First-principles data

OH-terminated amorphous SiO$_{2}$ (4.1 OH nm⁻²), band of the Hf-N stretch of N bonded to two C and Hf (mixed with the rock of CH3 bonded to C; the higher in wavenumber of 2 such; one mode per cell) at the reacting site before the step O-H* + O-Hf(NEtMe)3* → (O)2Hf(NEtMe)2* + HNEtMe (earlier: Hf(NEtMe)4 binds at O-H and loses NEtMe as HNEtMe), 1.5 nm² surface cell by DFT (PBEsol) (remark: such values missed their lab check in r2SCAN+rVV10; one small patch, and a learned potential made the glass) → harmonic frequency 570 cm-1
Ta in No. 229, random substitution of tantalum by bromine, concentration of 3.0 per 100 host sites by DFT (PBEsol) → RMS atomic displacement from lattice sites 0.08 Å, peak principal strain w.r.t. the perfect crystal of equal volume, any cell, error up to 2 percentage points 0.2 %